hydroxylated (-111) surface of monoclinic HfO2 with 2.3 terminal and 2.3 bridging OH groups per nm², surface Hf atom (bonded to 6 O, and to N of the adsorbate; 2.0 Å below the adsorbate-free surface's top heavy atom) beside intact adsorbed SiH2(NMe2)2, coverage 0.76 per nm² by HSE06 ΔSCF on r2SCAN+rVV10 geometries (remark: its lab check passed, but had no case like this; a bond of the surface opens; less sure for a transition metal in a compound) -> binding energy offset of the hafnium 4f7/2 photoemission peak from the substrate's own peak 0.41 eV